First-principles data

Task: estimate the DD-PBE0 on HSE06 geometries result for V<sub>O</sub>–W<sub>Hf</sub> in monoclinic hafnium dioxide (P2<sub>1</sub>/c) (charge -1, spin 3/2, on the O site with 3 Hf at a mean 2.08 Å, about C1 symmetry, nucleus: Hf with 7 O at 2.07 to 2.27 Å, 3.51 Å from the atom with the most spin).
Answer: site spin magnetisation (Voronoi-cell integration) 0.012 electrons